DFT results

| Formula | Theory | Remark | Result |
|---|---|---|---|
| C migration in bulk W | r2SCAN | this method missed its lab check | migration barrier of the interstitial C 1.61 eV |
| C diffusion along the Σ13 (31-40)[0001] symmetric tilt grain boundary in hcp Ru | RPBE | the same calculation in r2SCAN missed its lab check | migration barrier of the interstitial C (along [0001]) 0.68 eV; migration barrier of the interstitial C (along [5-720]) 1.67 eV |